First-principles data

wurtzite AlN in P63mc, pair made of Be on the Al site and C on the N site, charge -1, spin 1/2, about C3v symmetry, nucleus: Al with 4 N at 1.88 to 1.90 Å, 4.32 Å from the atom with the most spin, mean of 6 alike by DFT-HSE06 (remark: the isotropic part lacks core polarization) => aluminum-27 A-tensor principal value closest to zero 0.48 MHz, intermediate-magnitude principal value of the ²⁷Al hyperfine tensor 0.88 MHz, largest-magnitude principal value of the ²⁷Al hyperfine tensor 1.65 MHz
α-Al2O3, pair made of Ge on the Al site and Si on the Al site, charge -1, spin 1/2, about C3 symmetry, nucleus: Al with 6 O at 1.87 to 2.07 Å, 2.87 Å from the atom with the most spin by DFT-HSE06 (remark: this charge is never the stable one; the isotropic part lacks core polarization) => aluminum-27 A-tensor principal value closest to zero 34.4 MHz, intermediate-magnitude principal value of the ²⁷Al hyperfine tensor 34.4 MHz, largest-magnitude principal value of the ²⁷Al hyperfine tensor 51.2 MHz
h-BN in P63/mmc, pair made of Al on the B site and Al on the B site, at the measured lattice, charge +1, spin 1/2, about C2 symmetry, nucleus: Al with 4 N at 1.75 to 2.02 Å, part of the defect, 1.8 Å from the atom with the most spin, mean of 2 alike by DFT-HSE06 (remark: the isotropic part lacks core polarization) => aluminum-27 A-tensor principal value closest to zero -30.4 MHz, intermediate-magnitude principal value of the ²⁷Al hyperfine tensor -39.0 MHz, largest-magnitude principal value of the ²⁷Al hyperfine tensor -39.7 MHz